First-principles data

With PBEsol on r²SCAN geometries, we obtain for a substitutional iron impurity at the nitrogen site (Fe$_\text{N}$) in V$_{2}$N [P$\bar{3}$1m] (most stable of the symmetry-inequivalent sites, chemical-potential limits from the pure elements or the onset of spontaneous vacancies, other compounds neglected) (remark: not checked against measurements) a defect formation energy of dissolved Fe, V-rich chemical potentials, bulk Fe reference of 2.28 eV and a defect formation energy of dissolved Fe, N-rich chemical potentials, bulk Fe reference of 5.65 eV.
With r²SCAN on r²SCAN+rVV10 geometries, we obtain for one He atom in non-crystalline As$_{2}$Se$_{3}$ (most stable location in one simulation box, center-to-nearest-atom distance in undisturbed glass: 3.27 Å, shortest contact: He···Se 3.38 Å) (remark: not checked against measurements; a learned potential made the glass) a solution energy E$_{sol}$ (gas-phase reference, negative = bound) of 0.03 eV.
Calculations on one H atom captured by the Co monovacancy in CoSi [P2$_{1}$3] (2 Co and 1 Si around the H atom, energy to form the vacancy counted, H$_{2}$ gas as the H source, removed Co placed in a pure Co reservoir) with PBEsol on rescaled r²SCAN geometries (remark: not checked against measurements) yield a solution energy without ZPE correction of 1.99 eV and a ZPE-corrected solution energy (ZPE from r2SCAN) of 2.05 eV.
Calculations on the carbon interstitial (C$_\text{i}$) in ZrSi$_{2}$ [Cmcm] (preferred site, C from CH$_{4}$ with H$_{2}$ evolution) with RPBE on rescaled r²SCAN geometries (remark: not checked against measurements) yield a solution energy without ZPE correction of 4.01 eV and a ZPE-corrected solution energy (ZPE from r2SCAN) of 3.48 eV.
Calculations on an B atom dissolved interstitially in amorphous Cu$_{50}$Zr$_{50}$ (relaxed from the largest voids, site-averaged) with PBEsol on r²SCAN geometries (remark: not checked against measurements; a learned potential made the glass) yield a solution energy relative to bulk B of -0.71 eV and a saddle-point energy of the lowest-barrier hop relative to bulk B of 0.16 eV.
Calculations on an Co atom dissolved interstitially in amorphous TeO$_{2}$ (defect charge -1, E$_{F}$ at mid-gap, mean over cells (lowest-energy site in each)) with PBEsol on r²SCAN geometries (remark: not checked against measurements; a learned potential made the glass; charge or spin leaves the guest in some cells) yield a solution energy relative to bulk Co of 1.75 eV and a solution energy (atomic Co reference) of -4.07 eV.
With DFT (r2SCAN), we obtain for a substitutional silver impurity at the vanadium site (Ag$_\text{V}$) in VN [P$\bar{6}$m2] (remark: not checked against measurements) a solution energy of Ag relative to bulk Ag and bulk V of 7.05 eV.
Calculations on sp²-bonded a-BN with one extra Co atom (defect charge +2, E$_{F}$ at mid-gap, mean over cells (lowest-energy site in each)) with DFT (r2SCAN) (remark: not checked against measurements; the glass is a bond-switching model; the glass settled further in some cells) yield a solution energy relative to bulk Co of 2.23 eV and a solution energy (atomic Co reference) of -2.40 eV.